First-principles data

| Crystal | Case | Method | Remark | Adsorption energy prior to reaction, negative for binding [eV] |
|---|---|---|---|---|
| α-cristobalite SiO2(101) with 4.9 single silanols per nm² | reaction O-GaEt2* + OH → O-GaEt(OH)* + Et (ligand's substitution by a radical; following O-H* + GaEt3 → O-GaEt2* + C2H6; the grafted Ga is bonded to one O and one OH of the surface), 1.63 nm² cell | r²SCAN+rVV10 | not checked against measurements; an electron probably moves on adsorption; the surface has already gained unpaired spins | -2.28 |